{"formula": "CaCoSb2", "sg": "P4/nmm", "xc": "DFT (LDA)", "net magnetic moment [μB/atom]": 0.13}